Computed values

Task: estimate the PET-MAD-S 1.6 (machine-learned potential) result for gallium vanadate (#82) (under 4 GPa pressure).
Answer: volume per atom 14 Å3/atom